| compound | space group | system | functional | remark | result |
|---|---|---|---|---|---|
| HCl-induced Hf–N bond rupture in the oxidized hafnium nitride surface model HfF₃-NH₂ under aqueous conditions | - | 3 additional explicit water molecules, 1 M preassociated etchant, incoming ligand binds to the metal first | ωB97M-V/SMD//B3LYP-D4 | this method missed its lab check; the metal has fewer neighbors than in many solids, so may react far more easily than its film; the metal may hold too few waters; ωB97M-V's barriers on metals are below measured ones | gas-phase electronic contribution to the activation free energy at 25 °C 63.1 kJ/mol; continuum solvation contribution to ΔG‡ at 25 °C -25.1 kJ/mol; ZPE correction to the activation free energy at 25 °C -0.2 kJ/mol; thermal enthalpy contribution to ΔG‡ at 25 °C -1.6 kJ/mol; −TΔS‡ at 25 °C 4.9 kJ/mol |
| initially bare Mo(110), then modified (added S: 3.6 per nm²) | - | recoil ejection of Mo from the surface, kick along the outward normal to the Mo atom, which has 10 Mo-Mo and 1 Mo-S bonds to the surface and lies 1.68 Å below the highest atom, 0.84 nm² cell at 0 K | r2SCAN | - | mean Mo-Mo anchoring bond length, pre-kick 2.87 Å; pre-kick Mo-S surface-attachment bond length 2.77 Å; pre-kick Bader charge of the kicked Mo 0.13 e; mean partial charge from Bader analysis on the molybdenum attached to it before momentum transfer 0.11 e; mean partial charge from Bader analysis on the sulfur attached to it before momentum transfer -0.83 e |
| α-Ga2O3 (R-3c) with Al on 6.25% of the Ga sites (2.6×10²¹ cm⁻³) | - | periodic array of neutral dopants, at the undoped r2SCAN lattice, no spin-orbit coupling | HSE06 on r²SCAN geometries | not checked against measurements | doped-to-undoped conduction band velocity ratio at the filling level for one electron per dopant, corrected for supercell band folding 0.99; Bloch character of the unfolded conduction band at the filling level for one electron per dopant atom 98 %; Al-projected weight of the conduction band at the E_F expected for one electron per dopant 0.8 %; replaced-atom character of the undoped conduction band at the energy corresponding to a filling of one electron per dopant 3.2 % |
| single Sb adatom at an A step (with a square microfacet) of Ag(111) | - | - | transition-state theory on RPBE with r²SCAN+rVV10's prefactor | the same calculation in r2SCAN+rVV10 missed its lab check on barriers; the prefactor is assumed, and may be tenfold off; only a scale, as the barrier is under 3 kT | step-edge exchange rate per path for adatom descent at 25 °C 2.7e+11 s⁻¹; step-edge exchange rate per path for adatom descent at 100 °C 3.9e+11 s⁻¹; step-edge exchange rate per path for adatom descent at 250 °C 6.1e+11 s⁻¹; step-edge exchange rate per path for adatom descent at 400 °C 7.8e+11 s⁻¹ |
| 4H-SiC | - | Mo incorporated on the Si sublattice, polytype 4H, Si k-site, defect charge +1, spin S = 1/2, no carrier-phonon scattering, N_def = 1×10²⁰ cm⁻³ | PBEsol (partly with r²SCAN force constants) + T-matrix and Boltzmann transport | the same calculation in r2SCAN missed its lab check on dopants that give free carriers; the defect's scattering is probably a little low; leaves out scattering by the defect's spin or reorientation; rough, as its electronic state depends on the k-points; the force constants are rough; sensitive to a small gap between the defect's levels | average defect scattering rate of 2 THz phonons from the force-constant difference alone 0.33 ns⁻¹; average defect scattering rate of 3 THz phonons from the force-constant difference alone 1.8 ns⁻¹; average defect scattering rate of 4 THz phonons from the force-constant difference alone 7.0 ns⁻¹; average defect scattering rate of 6 THz phonons from the force-constant difference alone 120 ns⁻¹; average defect scattering rate of 8 THz phonons from the force-constant difference alone 100 ns⁻¹; average defect scattering rate of 12 THz phonons from the force-constant difference alone 55 ns⁻¹ |
| otherwise unpassivated Si(001)-(2×1) | - | reaction AsH* → As* + H* (decomposition of an adsorbed fragment; the group's H moves to a surface Si atom that is two bonds from its site) bridging the two atoms of one dimer (Si and Si), 2.36 nm² supercell | r²SCAN+rVV10 | this method missed its lab check on barriers; a spin crossing wasn't calculated; its electronic state is in doubt; the path was followed in a higher electronic state | barrier for the reverse reaction 0.90 eV |
| clean AlN(101̄0) | - | ordered monolayer of the thiol C11H24OS (R-SH → RS* + H*, R = 11-hydroxyundecyl, H* on a surface anion), areal density 2.59 nm⁻², 2-molecule supercell | r²SCAN+rVV10 on rev-vdW-DF2 geometries | not checked against measurements | ΔE_rxn per molecule (vs uncoated surface + gas, negative if favourable) -4.09 eV |
| aqueous conversion of [WF(OH)5]²⁻ (octahedral, triplet) to [WO2F(OH)]²⁻ (square planar, singlet) | - | water gained or lost referenced to the liquid | PBE0-D3(BJ)/SMD//B3LYP-D4 with no outer waters | not checked against measurements | standard Gibbs free energy change at 25 °C 6.1 kJ/mol |
| amorphous Ga-Zn oxide (Ga:Zn = 1:2) | - | Zn atom (bonded to 4 O; 3.55 Å from the defect) at an O vacancy holding one H (charge +1; as H on metal; the missing O was bonded to 1 Ga and 2 Zn; nearest metals Ga at 1.7 Å, Zn at 2.0 Å, Zn at 2.1 Å, Ga at 3.0 Å and Zn at 3.4 Å) | HSE06 on r²SCAN geometries | such values missed their lab check; a learned potential made the glass | QCC C_Q for Zn-67 19.7 MHz |
| a-As₂Se₃ | - | one CH4 molecule, at the bottleneck in one periodic cell, closest contact 2.49 Å between H of the gas and As of the glass, opening centred 1.76 Å from the nearest atom of the undisturbed structure | r²SCAN+rVV10 | a learned potential made the glass; one of the path's saddles is unconfirmed, so the barrier may be too low; a lower path may be missing | length of the activated jump 1.3 Å; Δr_max of the glass atoms (initial to final state of the jump) 0.5 Å; single-hop migration barrier from the shallower site (coarser settings) 0.03 eV; single-hop migration barrier from the deeper site (coarser settings) 0.12 eV |
| the reaction Ti(N(CH3)2)2Cl2* → Ti(CH3NCH2)(N(CH3)2)Cl2* + H* on Si-terminated C54-TiSi2(111) precovered with 8.8 Cl per nm² | - | 1.36 nm² cell | harmonic transition-state theory on RPBE//rev-vdW-DF2 | the barrier may be too high, as the path starts above the reactants' lowest state; the surface itself rearranges; counts from the reactant's rearranged layer; the top may be too high, as its layer is in a higher form than the reactant's; the search may have missed a lower arrangement of the layer; may include a further rebuilding of the surface; may be too fast, as any rise to the separated fragments isn't counted | log10 of the probability of reaction per impinging gas molecule at 300 °C, provided the layer does not block it -28.0 |
| hydroxyl-terminated hexagonal La₂O₃(0001) with a surface OH density of 10.0 nm⁻² | - | band of the Mo-O stretch of O bonded to Mo (one mode per cell) at the reacting site after the step O-H* + MoO2Cl2 → O-MoO2Cl* + HCl, 1.2 nm² surface cell | PBEsol | such values missed their lab check in r2SCAN+rVV10; one of several forms of this termination; the product may have lower forms | band position (harmonic approximation) 967 cm⁻¹ |
| quartz (SiO₂) | P3₂21, trigonal | vacancy–C defect pair (V_{O}–C_{Si}), μ_tot(q = +2) = 0 μB, μ_tot(q = +1) = 1 μB, q = +1 in a metastable atomic configuration | HISS | one charge is never the lowest (negative U); an unsure charge correction; such values missed their lab check | photoluminescence linewidth at 0 K for recombination of a conduction-band electron with the defect in charge state +2 0.55 eV; emission FWHM at 0 K for hole capture in charge state +1 0.98 eV |
| melt-quenched amorphous InGaZnO₄ (quench rate 270 K/ps) | - | O atom (bonded to 1 In, 2 Ga and 1 Zn; to 1 In, 1 Ga and 1 Zn without the defect; 2.67 Å from the defect) at an O vacancy with one H 4.0 Å away (charge +1; as H on metal; the missing O was bonded to 1 In and 2 Zn; the metals nearest to the vacant site are Zn at 1.8 Å, In at 2.2 Å, Zn at 2.3 Å, In at 2.8 Å and Ga at 3.1 Å) | LAK on r²SCAN geometries | such values missed their lab check; a learned potential made the glass; includes a lasting rearrangement of the glass | ¹⁷O quadrupolar coupling constant C_Q -3.59 MHz |
| interstitial H near the SiO₂/Al₀.₂₅Ga₀.₇₅N interfaces on both polar faces | - | 1.5 Å into the amorphous SiO2 from interface 1, the metal face, (0001), of Al0.25Ga0.75N against SiO2, bonded to 1 N at charge +1, bonded to 1 Al at charge -1, Fermi level at the VBM of Al0.25Ga0.75N, against H2 molecules | HISS | one site in one model; not checked against measurements | ΔH_f (q = -1) 3.47 eV |
| amorphous In-Zn oxide (In:Zn = 5:1) | - | In atom (bonded to 5 O; 3.97 Å from the defect) at an O vacancy (charge +2; the missing O was bonded to 4 In; nearest metals In at 2.3 Å, In at 2.7 Å, In at 2.7 Å, In at 2.9 Å and In at 3.5 Å) | HSE06 on r²SCAN geometries | such values missed their lab check, which had only other elements; a learned potential made the glass; includes a lasting rearrangement of the glass | ¹¹⁵In C_Q -155 MHz |